Calculated properties

amorphous In-Ga oxide (In:Ga = 1:1), In atom (bonded to 5 O; 3.09 Å from the defect) at interstitial H (charge +1; as a hydroxyl; nearest metals In at 2.5 Å, Ga at 2.7 Å, In at 2.7 Å, In at 2.8 Å and Ga at 2.9 Å) by HSE06 on r2SCAN geometries (remark: such values missed their lab check, which had only other elements; a learned potential made the glass) -> ¹¹⁵In NMR quadrupolar coupling parameter C_Q 172 MHz
CH<sub>3</sub>O adsorbate on the Ru(10-15) slab with a pre-existing adlayer of 1.8 Cp rings/nm², slab cell with a surface area of 1.69 nm² by rev-vdW-DF2 -> nearest surface Ru distance from adsorbate O 2.08 Å, C-H bond length of the adsorbed species 1.10 Å, C-O bond length of the adsorbed species 1.43 Å
interstitial F near the interface of amorphous Al2O3 on amorphous InGaZnO4, 6.3 Å into the amorphous InGaZnO4 from interface 2, bonded to 2 In at charge +1, bonded to 2 In + 1 Zn at charge -1 by r²SCAN (remark: one site in one model; includes a wider rearrangement of the stack; involves a charge at which the stack's own anions bond to each other; the defect moves or rebonds away from this site; not converged with the cell's size; its depth differs with its charge; the same calculation in HSE06 missed its lab check) -> (+1/-1) charge transition level above the VBM of amorphous InGaZnO<sub>4</sub> 0.39 eV
subsurface interstitial O under the Si-terminated ZrSi2(021) surface, axes c < a < b, the most weakly bound atom of an adsorbed layer of 4.9 O atoms/nm² (3 per cell), with the others left on the surface, most stable site 2.58 to 5.16 Å deep by rev-vdW-DF2 -> O z-coordinate relative to the top atoms of the clean slab (positive towards vacuum) -4.01 Å, d<sub>min</sub>(O–Si) 1.66 Å, d<sub>min</sub>(O–Zr) 2.12 Å, distance from O to its nearest O neighbor in the adlayer 4.62 Å, QTAIM charge of O -1.50 e
clean NiSi(010) slab (Miller indices referred to the Pnma cell with b shortest), surface Ni atom (bonded to 3 Si, and to Si of the adsorbate; 0.1 Å below the adsorbate-free surface's top heavy atom) beside intact adsorbed SiH2, adsorbed at an areal density of 0.89/nm² by r2SCAN on r2SCAN+rVV10 geometries (remark: the thin slab distorts; the surface is metastable, as it has a lower form; at best metastable, as a reacted form is lower; a bond of the surface opens) -> ground-state partial charge on Ni from Bader analysis -0.48 e, final-state Bader charge of Ni, including the core-hole charge -0.11 e
adsorbed SiCl on tetragonal WSi<sub>2</sub>(112) (Si termination, 12.9 O/nm² preadsorbed), slab cell with a surface area of 1.24 nm² by rev-vdW-DF2 (remark: the surface itself rearranges; the layer rearranges into a higher form than its reference, and a lower one may exist; an adsorbed state may be short-lived; may include a further rebuilding of the surface) -> shortest Si_ads–Si_surf distance 2.37 Å, nearest surface W distance from adsorbate Si 2.56 Å, Si-Cl bond length of the adsorbed species 2.06 Å
monoclinic gallium oxide, complex formed by a calcium-on-gallium substitution and a nitrogen-on-oxygen substitution, charge +3, spin 1/2, on the O site with 3 Ga at a mean 1.91 Å and the Ga site with 6 O at a mean 2.00 Å, about C1 symmetry, nucleus: Ga with 5 O at 1.84 to 2.15 Å, 2.72 Å from the atom with the most spin by PBEsol on HSE06 geometries -> ⁶⁹Ga quadrupole coupling constant 35.2 MHz, net spin within the atom's Voronoi cell 0.007 electrons
hydrolytic Si–C scission aided by NH<sub>3</sub>(aq) in the Si(OSiH<sub>3</sub>)(OH)<sub>2</sub>-CH<sub>3</sub> cluster representing a low-k SiCOH dielectric, microsolvated by 3 extra waters, 1 mol/L etchant, associative route by ωB97M-V/SMD//B3LYP-D4 (remark: this method missed its lab check) -> gas-phase ΔE<sub>el</sub> part of the activation Gibbs energy at 25 °C 81.2 kJ mol⁻¹, implicit solvation contribution to the free energy barrier at 25 °C 15.6 kJ mol⁻¹, ΔZPE‡ at 25 °C 1.6 kJ mol⁻¹, thermal enthalpy correction to ΔG‡ (excluding ZPE) at 25 °C -1.1 kJ mol⁻¹, entropic barrier −TΔS‡ at 25 °C 56.2 kJ mol⁻¹
cubic scandium oxide [Ia-3, #206], cobalt at an interstitial site by DD-RSH-CAM (remark: a lower state may be missing; this method missed its lab check on levels) -> spectral width of the emission at T = 300 K (h⁺ capture, initial q = +1) 0.70 eV
bare rutile SnO<sub>2</sub>(110) slab, etch step ClF3(g) → ClF2 (on 1 O) + F (on 1 Sn) (ClF3 breaking its Cl-F bond), A<sub>cell</sub> = 1.29 nm² by r2SCAN+rVV10 (remark: not checked against measurements; no saddle was found; sensitive to the slab's thickness; the barrier from the intact adsorbed state is unknown) -> E<sub>act</sub> (measured from the beginning of the reaction pathway) 0.00 eV
vapor-phase conversion of Ni(CH<sub>2</sub>CHCH<sub>2</sub>)<sub>2</sub> and SiH<sub>3</sub>N(CH<sub>3</sub>)<sub>2</sub> into Ni(CH<sub>2</sub>CHCH<sub>2</sub>)(N(CH<sub>3</sub>)<sub>2</sub>) and SiH<sub>3</sub>CH<sub>2</sub>CHCH<sub>2</sub> via exchange of ligands by PW6B95-D3(BJ)//ωB97X-D3(BJ) (ωB97X-V for some structures) (remark: not checked against measurements) -> enthalpy of the singlet transition state for step 2 of 2 relative to the separated reactants at 298 K 97.2 kJ mol⁻¹
W_3 on clean GaAs(110), putative global minimum, including any reaction with the surface by PBEsol (remark: the same calculation in r2SCAN+rVV10 missed its lab check; may include a change of the surface itself; an atom lies within the surface; it reacts with the surface, and a lower structure may well be missing) -> binding energy per atom relative to isolated adatoms (positive = bound) 0.72 eV
antipolar orthorhombic (Pbca) HfO2 with uncompensated vacancies on 3.12% of the O sites, clamped to the polar phase's (001) plane at +2% biaxial strain, in its own lowest orientation, Hf32O62 cell by r2SCAN+rVV10 -> average Bader charge per Hf atom 2.65 e, average Bader charge per O atom -1.37 e
regular C-C bond with added Cl near the interface of SiO<sub>2</sub> on the polar faces of 4H-SiC (model 4), 1.1 Å deep in 4H-SiC, interface 1, Si-face (0001) 4H-SiC/SiO<sub>2</sub> by HISS (remark: one site in one model; the defect moves or rebonds away from this site; the passivant doesn't stay bonded at the defect; not checked against measurements) -> chlorine binding energy (positive when bound, relative to the free atom) for a charge-conserving reaction at q = +1 2.21 eV, E<sub>bind</sub> relative to an isolated Cl atom (Fermi energy at the 4H-SiC VBM, positive for exothermic binding) 0.98 eV
(11-20)-oriented α-AlF<sub>3</sub>, reaction Al* + 3 F* + HI(g) → Al vacancy + AlF2I(g) + HF(g) at a top Al atom (originally bonded to 5 F), 1.39 nm² slab cell by HSE06-D3(BJ)//r2SCAN+rVV10 (remark: r2SCAN+rVV10 missed its lab check on which materials etch) -> overall reaction energy per atom removed 4.12 eV
HCOOH(ads) → HCOO(ads) + H(ads) on Mo(110) at a PF<sub>3</sub> precoverage of 3.6 nm⁻², slab cell with a surface area of 1.12 nm² by rev-vdW-DF2 (remark: this method missed its lab check on clean surfaces' barriers) -> activation barrier relative to the adsorbed reactant 0.70 eV, transition-state energy relative to the separately adsorbed products 1.81 eV, transition-state energy relative to that on the clean surface, both referenced to the gas phase -0.05 eV